Calculated properties

GaN, Sc<sub>Ga</sub> defect, charge state 0 by r²SCAN (remark: such values missed their lab check, which had only other elements) → Ga 2p binding-energy shift from the defect-free crystal in the initial-state approximation (average of 10 atoms 3.2 Å from the defect center) 0.00 eV, initial-state Ga 2p BE shift vs. pristine bulk (one atom, 5.1 Å from defect center) 0.06 eV
GaAs, As<sub>Ga</sub>–B<sub>Ga</sub>, charge state 0 by r²SCAN (remark: such values missed their lab check, which had only other elements; one k-point can split like atoms by about 0.3 eV) → Ga 2p binding-energy shift from the defect-free crystal in the initial-state approximation (average of 2 atoms 3.3 Å from the defect center) 0.05 eV, Ga 2p binding-energy shift from the defect-free crystal in the initial-state approximation (average of 2 atoms 3.4 Å from the defect center) 0.17 eV, Ga 2p binding-energy shift from the defect-free crystal in the initial-state approximation (average of 2 atoms 5.1 Å from the defect center) 0.04 eV, Ga 2p binding-energy shift from the defect-free crystal in the initial-state approximation (average of 2 atoms 5.2 Å from the defect center) 0.03 eV, initial-state Ga 2p BE shift vs. pristine bulk (one atom, 5.9 Å from defect center) -0.12 eV, initial-state Ga 2p BE shift vs. pristine bulk (one atom, 6.3 Å from defect center) -0.18 eV